When Sn(PF₆)F (P1) is calculated with r2SCAN and r2SCAN+rVV10, the frequency of the highest polar LO mode is 923 cm⁻¹. When the cesium vanadium oxide Cs₂V₅O₁₃ (I4mm) is calculated with r2SCAN+U and HSE06, the frequency of the highest polar LO mode is 1067 cm⁻¹. We ran r2SCAN on RbLaSi(CN₂)₄ (I4̄) and found that its frequency of the highest polar LO mode is 2256 cm⁻¹. When the lead titanium oxide Pb₉TiO₁₁ (P4) is calculated with r2SCAN and r2SCAN+rVV10, the frequency of the highest polar LO mode is 755 cm⁻¹. When Ba₂GaSbO (P2₁/m) is calculated with r2SCAN and r2SCAN+rVV10, the frequency of the highest polar LO mode is 517 cm⁻¹. We ran r2SCAN on the strontium gallium tantalum oxide Sr₂GaTaO₆ (I4/m) and found that its frequency of the highest polar LO mode is 754 cm⁻¹. When Sr₂Ag₂SeSF₂ (P4mm) is calculated with r2SCAN, the frequency of the highest polar LO mode is 372 cm⁻¹. We ran r2SCAN on CaZn7O8 (P3m1) and found that its frequency of the highest polar LO mode is 586 cm⁻¹. We ran PBEsol+U on the copper nickel rhodium fluoride CuNiRhF₆ (P4₂nm) and found that its frequency of the highest polar LO mode is 549 cm⁻¹. When TbCrO3 (Pnma) is calculated with r2SCAN+U and HSE06, the frequency of the highest polar LO mode is 722 cm⁻¹. We ran r2SCAN+U and HSE06 on the calcium chromium oxide CaCr₂O₄ (Pnma) and found that its frequency of the highest polar LO mode is 728 cm⁻¹. When La₂O₂(CN₂) (P3̄m1) is calculated with r2SCAN, the frequency of the highest polar LO mode is 2190 cm⁻¹. We ran r2SCAN+U and HSE06 on the calcium magnesium cobalt fluoride CaMgCoF₆ (P3̄1c) and found that its frequency of the highest polar LO mode is 559 cm⁻¹. When chalcopyrite-type ZnSiP₂ is calculated with r2SCAN, the frequency of the highest polar LO mode is 511 cm⁻¹. When LuY15O24 (C2) is calculated with r2SCAN, the frequency of the highest polar LO mode is 621 cm⁻¹. We ran r2SCAN on the strontium calcium silicide SrCa₃Si₂ (Pmc2₁) and found that its frequency of the highest polar LO mode is 294 cm⁻¹. We ran r2SCAN+U and HSE06 on the barium chromium tin oxide Ba₃CrSn₂O₉ (C2/m) and found that its frequency of the highest polar LO mode is 763 cm⁻¹. We ran r2SCAN on the strontium calcium oxide Sr₅CaO₆ (C2/m) and found that its frequency of the highest polar LO mode is 488 cm⁻¹. We ran r2SCAN and r2SCAN+rVV10 on Ca2TeSe (R-3m) and found that its frequency of the highest polar LO mode is 246 cm⁻¹. When AgAlSi₃O₈ (P1̄) is calculated with r2SCAN, the frequency of the highest polar LO mode is 1220 cm⁻¹. When TiAs₂O₇ (C2/c) is calculated with r2SCAN, the frequency of the highest polar LO mode is 1013 cm⁻¹. When the strontium silver fluoride SrAgF₅ (C2/c) is calculated with r2SCAN and HSE06, the frequency of the highest polar LO mode is 579 cm⁻¹. We ran r2SCAN on Sn₄(C₂O₄)(PO₄)₂ (P2₁/c) and found that its frequency of the highest polar LO mode is 1660 cm⁻¹. We ran r2SCAN and HSE06 on AuRu(PO₄)₂ (P1̄) and found that its frequency of the highest polar LO mode is 1186 cm⁻¹.